DFT results

compound  system  method  remark  result
underdense amorphous InGaZnO₄ of density 4.75 g/cm³  In atom (bonded to 5 O; 3.90 Å from the defect) at an O vacancy holding one H (charge -1; as H on metal; the missing O was bonded to 1 Ga and 3 Zn; nearest metals Ga at 1.7 Å, Zn at 1.8 Å, Zn at 2.1 Å, Ga at 3.7 Å and In at 3.7 Å)  LAK on r²SCAN geometries  such values missed their lab check, which had only other elements; a learned potential made the glass; it may ionize in a larger cell; metals trap two of the electrons, and in HSE06 such forms are almost never as stable as charge +1  quadrupole coupling constant C_Q of ¹¹⁵In -263 MHz
amorphous In-Ga-Zn oxide (In:Ga:Zn = 2:1:1)  In atom (bonded to 5 O; 2.59 Å from the defect) at interstitial H (charge -1; as a hydroxyl; nearest metals Ga at 2.4 Å, Zn at 2.5 Å, In at 2.6 Å, Zn at 2.7 Å and Ga at 3.1 Å)  LAK on r²SCAN geometries  such values missed their lab check, which had only other elements; a learned potential made the glass; metals trap two of the electrons, and in HSE06 such forms are almost never as stable as charge +1; includes a lasting rearrangement of the glass  quadrupole coupling constant C_Q of ¹¹⁵In -214 MHz
indium zinc oxide (amorphous, 1 In per 1 Zn)  In atom (with a share of the trapped electrons; neighbours O at 2.04, 2.15, 2.29 and 2.29 Å; nearest metal Zn at 2.96 Å; 1.92 Å from the defect) at an O vacancy (charge 0; the missing O was bonded to 4 In; nearest metals In at 1.9 Å, In at 2.1 Å, In at 2.2 Å, In at 2.4 Å and Zn at 3.5 Å)  DFT-r2SCAN  such values missed their lab check, which had only other elements; a learned potential made the glass; it may ionize in a larger cell  quadrupole coupling constant C_Q of ¹¹⁵In -229 MHz; asymmetry parameter of the nuclear quadrupole interaction 0.63
amorphous form of In₂O₃  In atom (neighbours O at 2.15, 2.18, 2.19 and 2.42 Å; H at 1.80 Å; nearest metal In at 3.19 Å; 1.8 Å from the defect) at an O vacancy holding two H (charge +2; as one H on metal and a hydroxyl; the missing O was bonded to 4 In; nearest metals In at 2.0 Å, In at 2.3 Å, In at 2.4 Å, In at 3.0 Å and In at 3.7 Å)  DFT-r2SCAN  such values missed their lab check, which had only other elements; a learned potential made the glass  quadrupole coupling constant C_Q of ¹¹⁵In -338 MHz; asymmetry parameter of the nuclear quadrupole interaction 0.51
amorphous oxide with a metal composition of In:Ga:Zn = 4:1:1  In atom (bonded to 5 O; 3.19 Å from the defect) at interstitial H (charge -1; as H on metal; nearest metals In at 1.8 Å, In at 2.0 Å, In at 2.4 Å, In at 3.2 Å and In at 3.6 Å)  DFT-r2SCAN  such values missed their lab check, which had only other elements; a learned potential made the glass; the structure isn't a minimum in HSE06; usually not the lowest form at this charge; includes a lasting rearrangement of the glass  quadrupole coupling constant C_Q of ¹¹⁵In 234 MHz; asymmetry parameter of the nuclear quadrupole interaction 0.20
amorphous oxide with a metal composition of In:Ga:Zn = 4:2:3  In atom (bonded to 5 O; to 6 O without the defect; 2.41 Å from the defect) at an O vacancy (charge +2; the missing O was bonded to 2 In, 1 Ga and 1 Zn; nearest metals Zn at 2.0 Å, In at 2.3 Å, In at 2.4 Å, Ga at 2.5 Å and Ga at 2.7 Å)  HSE06 on r²SCAN geometries  such values missed their lab check, which had only other elements; a learned potential made the glass; the sign means little, as η is near 1  quadrupole coupling constant C_Q of ¹¹⁵In -147 MHz